P at the Ru/Ti coincidence interface (Ru(0001) ∥ Ti(0001)), 1.01 nm² of interface per solute atom, supercell with 16:13 surface cells, rotation angle 13.9°, in-plane strains in Ti of 2.2% and 2.2% by r²SCAN (remark: not checked against measurements; an idealized interface, with no sites tried inside the Ti; a lower structure may exist; the conductor would break within itself first) -> free-surface segregation energy of a solute from a substitutional site in bulk Ru to the Ru fracture surface (negative if bound) -2.71 eV